Computed values

V_{In}^0 in InTi4GeC2 [P-6m2, no. 187] (32-atom simulation cell, with respect to the elemental phases) was studied in vdW-DF-C09 (remark: doubtful: it includes the strain energy of another functional's geometry), where its formation energy equals 2.7 eV. V_{O}^0 (site 4 of 4) in NbHf2TiO8 [P1, no. 1] (36-atom simulation cell, with respect to the elemental phases) was studied in MACE-MPA-0 (machine-learned potential), where its formation energy equals 6.0 eV. V_{O}^0 (next to 1 Mo) in La2GeMoO8 [I-4, no. 82] (24-atom simulation cell, with respect to the elemental phases) was studied in r2SCAN+rVV10, where its formation energy equals 5.3 eV. Within DFT (PBEsol), P_{Al}^0 (site 1 of 6) in Al3NP2 [P3m1, no. 156] (48-atom simulation cell, with respect to the elemental phases) is found to have a formation energy of 2.0 eV. Within DFT (PBEsol), Vac_{S}^0 (4-fold site) in PdV4S8 [I-4m2, no. 119] (26-atom simulation cell, with respect to the elemental phases) is found to have a formation energy of 1.7 eV. A neutral Sb vacancy (site 4 of 4) in In4GaPSb4 [Cm] (30-atom cell, from the pure elements) was studied in DFT (PBEsol), where its formation energy equals 2.4 eV. V_{Br}^0 (site 3 of 4) in a sheet of triniobium octabromide (supercell of 33 atoms, under bromine-rich conditions) was studied in DFT (r2SCAN), where its formation energy equals 3.0 eV. V_{La}^0 in Pd2La2Mg [P4/mbm, no. 127] (30-atom simulation cell, with respect to the elemental phases) was studied in DFT (r2SCAN), where its formation energy equals 3.2 eV. Within optB88-vdW, B_{As}^0 in AlB2P2As [Cmc2_1, no. 36] (72-atom simulation cell, with respect to the elemental phases) (remark: doubtful: it includes the strain energy of another functional's geometry) is found to have a formation energy of 1.5 eV. Within r2SCAN+D4, V_{In}^0 (site 3 of 3) in AlIn7P8 [Fmm2, no. 42] (32-atom simulation cell, with respect to the elemental phases) (remark: doubtful) is found to have a formation energy of 4.8 eV. A neutral Ni-on-Cu antisite (site 1 of 2) in Ni3Cu4 [I4/mmm] (35-atom cell, Ni-rich) was studied in DFT (PBEsol), where its formation energy equals 0.1 eV. B_{i}^0 in SnAgMg [I4/mmm, no. 139] (30-atom simulation cell, with respect to the elemental phases) was studied in mBEEF (remark: doubtful: it includes the strain energy of another functional's geometry), where its formation energy equals 2.6 eV. Within DFT (r2SCAN), In_{Cu}^0 (site 2 of 2) in InCu4Mn [P6_3mc, no. 186] (36-atom simulation cell, with respect to the elemental phases) (remark: doubtful) is found to have a formation energy of 0.7 eV. V_{W}^0 in RuWTa2 [Fm-3m, no. 225] (32-atom simulation cell, with respect to the elemental phases) was studied in DFT (PBEsol), where its formation energy equals 1.9 eV. Within DFT (r2SCAN), V_{Zn}^0 in a sheet of ZnSnSeTe (36-atom simulation cell, with respect to the elemental phases) is found to have a formation energy of 1.9 eV. Within DFT (PBEsol), Sb_{i}^0 in GaIn3Sb4 [Pmm2, no. 25] (32-atom simulation cell, with respect to the elemental phases) (remark: doubtful) is found to have a formation energy of 2.4 eV.